Computed values

wurtzite-phase AlN in which 2.08% vacancies on the cation sublattice are compensated by 2.08% vacancies on the nitrogen sublattice, stress-free, Al47N47 cell, lowest unconstrained path found for polarization reversal in 48 formula units; DFT (LDA) (remark: not checked against measurements); energy barrier for polarization reversal 77.0 meV per formula unit
AlN (wurtzite), Gd content 16.7% of cation sites, (0001) film at +1% biaxial strain, one quasi-random Al40Gd8N48 cell, uniform polarization reversal through the layered hexagonal structure; r²SCAN+rVV10 (remark: not checked against measurements); energy barrier for polarization reversal 368.8 meV per formula unit; ΔE between final and initial polarization states, E_final − E_initial, with dopants kept on their original sites 6.2 meV per formula unit
polar orthorhombic (Pca21) HfO2 with In on 3.12% of the cation sites and Nb on 3.12% of the cation sites, stress-free, one quasi-random Hf30InNbO64 cell, uniform polarization reversal with the polar and spacer layers swapping roles; HSE06 on r²SCAN+rVV10 geometries (remark: not checked against measurements; may be too low, as this method's own top may lie elsewhere); energy barrier for polarization reversal 37.9 meV per formula unit
HfO2 (polar orthorhombic Pca2₁) doped with Ca on 6.25% of the cation sublattice and charge-balanced by vacancies on 3.12% of O sites, stress-free, one quasi-random Hf30Ca2O62 cell, uniform polarization reversal through the tetragonal structure; DFT (LDA) (remark: not checked against measurements; the tetragonal structure is distorted); energy barrier for polarization reversal 54.0 meV per formula unit; ΔE between final and initial polarization states, E_final − E_initial, with dopants kept on their original sites 38.3 meV per formula unit; spontaneous polarisation along c, taken as half the switched charge 47.1 μC/cm2
polar orthorhombic (Pca21) Hf0.5Zr0.5O2 with Ga on 6.25% of the cation sites and compensating vacancies on 1.56% of the O sites, (001) film at -3% biaxial strain, one quasi-random Hf15Zr15Ga2O63 cell, uniform polarization reversal with oxygen crossing the cation planes, through Pbcm; DFT (LDA) (remark: not checked against measurements); energy barrier for polarization reversal 100.2 meV per formula unit; ΔE between final and initial polarization states, E_final − E_initial, with dopants kept on their original sites 9.9 meV per formula unit; spontaneous polarisation along c, taken as half the switched charge 70.8 μC/cm2
AlN (wurtzite), Sc content 33.3% of cation sites, (0001) film at -2% biaxial strain, one quasi-random Al32Sc16N48 cell, uniform polarization reversal through the layered hexagonal structure; HSE06 on r²SCAN+rVV10 geometries (remark: not checked against measurements); energy barrier for polarization reversal 374.9 meV per formula unit
AlN (wurtzite), B content 12.5% of cation sites, stress-free, one quasi-random Al42B6N48 cell, uniform polarization reversal through the layered hexagonal structure; r²SCAN+rVV10 (remark: not checked against measurements); energy barrier for polarization reversal 291.5 meV per formula unit; ΔE between final and initial polarization states, E_final − E_initial, with dopants kept on their original sites 0.2 meV per formula unit
AlN (wurtzite), In content 16.7% of cation sites, (0001) film at +3% biaxial strain, one quasi-random Al40In8N48 cell, uniform polarization reversal through the layered hexagonal structure; r²SCAN+rVV10 (remark: not checked against measurements); energy barrier for polarization reversal 302.4 meV per formula unit; ΔE between final and initial polarization states, E_final − E_initial, with dopants kept on their original sites 0.1 meV per formula unit; spontaneous polarisation along c, taken as half the switched charge 116.9 μC/cm2
Hf0.5Zr0.5O2 (polar orthorhombic Pca2₁) doped with Al on 6.25% of the cation sublattice and charge-balanced by vacancies on 1.56% of O sites, (111) film at -1% biaxial strain, one quasi-random Hf15Zr15Al2O63 cell, uniform polarization reversal with the polar and spacer layers swapping roles; DFT (LDA) (remark: not checked against measurements); energy barrier for polarization reversal 31.7 meV per formula unit; ΔE between final and initial polarization states, E_final − E_initial, with dopants kept on their original sites 20.6 meV per formula unit; spontaneous polarisation along c, taken as half the switched charge 45.6 μC/cm2
Hf0.5Zr0.5O2 in space group Pca2₁ (No. 29), (001) film at 0% biaxial strain, one quasi-random Hf16Zr16O64 cell, lowest unconstrained path found for polarization reversal in 32 formula units; DFT-PBEsol (remark: not checked against measurements); energy barrier for polarization reversal 32.4 meV per formula unit
polar orthorhombic (Pca21) Hf0.5Zr0.5O2 with Sc on 6.25% of the cation sites and compensating vacancies on 1.56% of the O sites, (111) film at -2% biaxial strain, one quasi-random Hf15Zr15Sc2O63 cell, lowest unconstrained path found for polarization reversal in 32 formula units; HSE06 on r²SCAN+rVV10 geometries (remark: not checked against measurements); energy barrier for polarization reversal 20.1 meV per formula unit
wurtzite GaN with Sc on 50% of the cation sites, stress-free, one quasi-random Ga24Sc24N48 cell, lowest unconstrained path found for polarization reversal in 48 formula units; HSE06 on r²SCAN+rVV10 geometries (remark: not checked against measurements); energy barrier for polarization reversal 56.8 meV per formula unit
Hf0.5Zr0.5O2 (polar orthorhombic Pca2₁) doped with Ca on 3.12% of the cation sublattice and charge-balanced by vacancies on 1.56% of O sites, (001) film at -1% biaxial strain, one quasi-random Zr16Hf15CaO63 cell, uniform polarization reversal with oxygen crossing the cation planes, through Pbcm; DFT (r2SCAN) (remark: not checked against measurements); energy barrier for polarization reversal 158.9 meV per formula unit; ΔE between final and initial polarization states, E_final − E_initial, with dopants kept on their original sites 0.9 meV per formula unit; spontaneous polarisation along c, taken as half the switched charge 66.2 μC/cm2
orthorhombic Pca2_1 HfO2:Zr with Zr on 75% of cation sites and the dopants put into adjacent cation planes in turn, the planes normal to the polar phase's c axis, stress-free, Zr24Hf8O64 cell, uniform polarization reversal through the tetragonal structure; DFT (LDA) (remark: not checked against measurements); energy barrier for polarization reversal 46.2 meV per formula unit; ΔE between final and initial polarization states, E_final − E_initial, with dopants kept on their original sites 0.0 meV per formula unit; spontaneous polarisation along c, taken as half the switched charge 56.5 μC/cm2
polar orthorhombic (Pca21) ZrO2 with Al on 3.12% of the cation sites, Sc on 3.12% of the cation sites and compensating vacancies on 1.56% of the O sites, stress-free, one quasi-random Zr30AlScO63 cell, uniform polarization reversal with oxygen crossing the cation planes, through Pbcm; DFT (LDA) (remark: not checked against measurements); energy barrier for polarization reversal 116.5 meV per formula unit; ΔE between final and initial polarization states, E_final − E_initial, with dopants kept on their original sites 2.3 meV per formula unit; spontaneous polarisation along c, taken as half the switched charge 67.8 μC/cm2
Hf0.5Zr0.5O2 (polar orthorhombic Pca2₁) doped with La on 6.25% of the cation sublattice and charge-balanced by vacancies on 1.56% of O sites, (001) film at -2% biaxial strain, one quasi-random Hf15Zr15La2O63 cell, uniform polarization reversal through the tetragonal structure; DFT-PBEsol (remark: not checked against measurements; the tetragonal structure is distorted); energy barrier for polarization reversal 54.0 meV per formula unit; ΔE between final and initial polarization states, E_final − E_initial, with dopants kept on their original sites 41.8 meV per formula unit; spontaneous polarisation along c, taken as half the switched charge 51.5 μC/cm2